DFT results

CeCmV₂O₈ [I4̄m2, no. 119]; HSE06 hybrid DFT; sizes of the largest moments within atomic spheres (Cm): 6.50 μB; sizes of the largest moments within atomic spheres (Ce): 0.94 μB
Y₂Ga₂Te [R3̄m, no. 166]; r2SCAN meta-GGA; bulk modulus: 71 GPa
Ag6ZnAl [P-6m2]; r2SCAN meta-GGA; volume: 16.5 Å³ per atom
KPbSb [P6₃mc, no. 186]; r2SCAN+rVV10; mean Bader basin volume (K): 23.5 Å³; mean Bader basin volume (Pb): 42.1 Å³; mean Bader basin volume (Sb): 46.1 Å³
Zr₂O(AsO₄)₂ [C2/m, no. 12]; r2SCAN meta-GGA; shear modulus: 40.8 GPa; Young's modulus: 104 GPa; Poisson ratio: 0.27; density: 4.25 g/cm³; hydrostatic bulk modulus: 59.5 GPa; universal anisotropy index: 2.7
CsIO3 [Pmn21]; r2SCAN meta-GGA; distance to the next valence band: 0.51 eV
KLi₆UO₆ [R3̄m, no. 166]; r2SCAN+U shifted to the HSE06 gap; refractive index at long wavelengths: 1.78; electronic permittivity: 3.18; refractive index at 589 nm: 1.81; birefringence at long wavelengths: 0.053; birefringence at 589 nm: 0.057; Abbe number: 41
Mg₄Ir₂SnSi [P6̄m2, no. 187]; r2SCAN meta-GGA; states at Fermi level with spin-orbit coupling: 0.32 per eV per atom
Ti2C [P-3m1]; r2SCAN meta-GGA; colour CIELAB (L*): 68; colour CIELAB (a*): 2; colour CIELAB (b*): -5; colour CIELAB (C*): 5
ytterbium(II) bromide [Pnnm, no. 58]; r2SCAN+rVV10; mean Bader basin volume (Yb): 17.1 Å³; mean Bader basin volume (Br): 38.9 Å³
Hf2NbAu [P4/mmm]; r2SCAN meta-GGA; colour CIELAB (L*): 78; colour CIELAB (a*): 1; colour CIELAB (b*): 5; colour CIELAB (C*): 5
AgMnSnS₄ [Imma, no. 74]; r2SCAN meta-GGA; electron mass (along c): 0.26 m_e; electron mass (along a): 0.80 m_e; electron mass (along b): 0.97 m_e